Computed values

## In4As3P (Pmm2), As on In's site, site 1a at 0 0 0, in the growth that favours it most
r2SCAN+rVV10 with HSE06 band edges results
remark: further charges may be stable
formation energy with Fermi level at valence band top (charge +2): 0.59 eV
formation energy with Fermi level at valence band top (charge +1): 0.93 eV